DFT results

With Stillinger-Weber (force field), we obtain for HgTe3Zn2 in I-4m2 an elastic stiffness c44 of 19.49 GPa, a ν (Hill average) of 0.337, a speed of sound (longitudinal, polycrystalline) of 3.308 km s⁻¹, an isotropic aggregate VS of 1.640 km s⁻¹ and a Debye characteristic temperature from elastic data of 176.3 K.
Calculations on a neutral H interstitial in BaMg4In8 in C2/m (26-atom cell, from the pure elements) with r²SCAN yield a defect formation enthalpy ΔHf of 0.27 eV.
With r²SCAN, we obtain for the V_N (q = 0) defect (site 1 of 4) in Al3N2P in Cm (36-site supercell) a computed ε(lowest unoccupied) − ε(highest occupied) of 0.000 eV.
With r²SCAN, we obtain for the (001) surface of Mg2YPd in Cmcm (4.1 Å film) a surface energy of 1.07 J/m².
Calculations on Cl5Cs2FIr in I4mm with SevenNet-0 (machine-learned potential) (remark: without LO-TO splitting) yield a highest-frequency Γ mode without LO–TO splitting of 470 cm^-1.
With GGA-PBEsol, we obtain for an ytterbium orthovanadate(100) slab in I41/amd (7.0 Å slab) (remark: 4f levels left out) an electron affinity of 4.43 eV.
With GGA-PBEsol, we obtain for the Ge_Sn (q = 0) defect (site 1 of 4) in Ge11SiSn4 in P3m1 (48-site supercell) a density of electronic states g(E) within roughly 0.4 eV on either side of the Fermi level of 0.167 states/eV per atom.
With r²SCAN, we obtain for Al substituting for Ga in V6PtGa in Pm-3 (1 in 4) a unit cell dimension a of 4.771 Å, an average bond length at the dopant site (12 nearest neighbors) of 2.666 Å and a per-atom volume change ΔV/V0 of 0.135 %.
With GGA-PBEsol, we obtain for the V_Te (q = 0) defect (4-fold site) in PbTe4Y2 in P-1 (35-site supercell) (remark: doubtful: the moment doesn't fit the electron count, so bands are partly filled on this k-mesh) a total spin moment ms of the cell of 0.973 μ_B and a maximum local spin moment of 0.103 μ_B.
Calculations on InSe3Sn in P-1 with GGA-PBEsol yield a heat of formation of -0.39 eV/atom.
With r²SCAN, we obtain for an Al2AuCa(001) slab in Cmcm (10.5 Å slab) a surface energy of 1.38 J/m².
Calculations on TaMo2 in P4/mmm with HSEsol yield a density of electronic states g(E) within roughly 0.4 eV on either side of the Fermi level of 0.424 states/eV per atom.
Calculations on the Nb_Pd defect in palladium ditelluride in P-3m1 (on 1 of 9 sublattice sites) with r²SCAN yield a density of electronic states g(E) within roughly 0.4 eV on either side of the Fermi level of 0.476 states/eV per atom.
With r2SCAN+D3(BJ), we obtain for the (010) surface of SrZrSe3 in Pnma (3.9 Å film) an ionization potential (IP) of 6.39 eV.
With LDA, we obtain for the Mg_Cu (q = 0) defect in AuCuMg4 in I422 (48-site supercell) a density of electronic states g(E) within roughly 0.4 eV on either side of the Fermi level of 0.353 states/eV per atom.
With r2SCAN+D3(BJ), we obtain for a sheet of Bi3Sb3S2Te7 in P1 (1 layer) (remark: doubtful) an ionization potential (IP) of 5.32 eV.
With MS1, we obtain for Lu substituting for Nb in L12 NbRu3 in Pm-3m (1 in 8) a density of electronic states g(E) within roughly 0.4 eV on either side of the Fermi level of 1.106 states/eV per atom.
With PET-MAD-S 1.6 (machine-learned potential), we obtain for Ag7Cu3 in P4/mmm an atomic volume of 15.6 Å³/atom.
Calculations on Si substituting for Ge in MnCo2Ge in P4/mmm (25% Si) with GGA-PBEsol yield a unit cell dimension a of 3.888 Å, a unit-cell parameter c of 2.974 Å, an average bond length at the dopant site (14 nearest neighbors) of 2.591 Å and a per-atom volume change ΔV/V0 of -1.253 %.
Calculations on the (001) surface of MgAgBi in P4/nmm (6.9 Å film) with EV93 (remark: doubtful) yield a workfunction of 3.19 eV.
With GGA-PBEsol, we obtain for a Mg2MnPd3(10-10) slab in P-3m1 (7.6 Å slab) (remark: not the ground state) a mean nearest-neighbour distance of 2.590 Å, a height difference between the highest and lowest nuclei in the film of 6.436 Å and a shortest interatomic distance of 2.500 Å.
With optB88-vdW, we obtain for Ba4Sb3 in I-43d a density of electronic states g(E) within roughly 0.4 eV on either side of the Fermi level of 0.988 states/eV per atom.
With GGA-PBEsol, we obtain for CoIrTa4 in P4/mcc a density of electronic states g(E) within roughly 0.4 eV on either side of the Fermi level of 0.863 states/eV per atom.
With rVV10, we obtain for the V_Sn (q = 0) defect (site 3 of 3) in MgO6Sn3Zn2 in Cm (relative to the pure elements, supercell of 24 atoms) a defect formation enthalpy ΔHf of 4.08 eV.